{"formula": "4H-SiC", "sg": "No. 186", "case": "hydrogen at an interstitial site next to chlorine on the carbon site (Hᵢ–Cl_C), 4H polytype, charge +1, spin 1/2, on the quasi-cubic site of C, about C1 symmetry, nucleus: Cl with 4 Si at 2.21 to 2.51 Å, part of the defect, 2.51 Å from the atom with the most spin", "xc": "DD-PBE0 on HSE06 geometries", "remark": "the isotropic part lacks core polarization", "isotropic ³⁵Cl hyperfine coupling a [MHz]": 77.7, "axial ³⁵Cl hyperfine coupling b (A∥ = a + 2b) [MHz]": 2.00}
{"formula": "C", "sg": "No. 227", "case": "chlorine substitutional (ClC), charge +2, spin 1/2, about C3v symmetry, nucleus: Cl with 4 C at 1.73 to 2.05 Å, part of the defect, 2.05 Å from the atom with the most spin", "xc": "HSE06 hybrid DFT", "remark": "the isotropic part lacks core polarization; in a test radical the isotropic part was over 25% off the all-electron value", "isotropic ³⁵Cl hyperfine coupling a [MHz]": 87.0, "axial ³⁵Cl hyperfine coupling b (A∥ = a + 2b) [MHz]": 26.8}